| Compound | Space group | Case | Functional | dNN(Zr) at the dislocation core, q = +1 [Å] | Löwdin atomic charge of Zr at the dislocation core (defect charge state +1) [e] | Local magnetic moment of Zr at the dislocation core, charge state +1 (Hirshfeld partitioning) [μ_B] | Distance r from the core center, most stable site, charge state +1 [Å] | Excess Voronoi volume of its most stable site in the clean dislocation core, for charge state +1 [%] |
|---|---|---|---|---|---|---|---|---|
| Si | Fd-3m | interstitial Zr at the 30° Shockley partial, Burgers vector 1/6⟨112⟩, line along ⟨110⟩, glide plane (111), core structure: glide set, with its core atoms paired along the line, one defect per 15.4 Å of line | r2SCAN meta-GGA | 2.58 | 0.40 | 0.37 | 0.9 | 4.4 |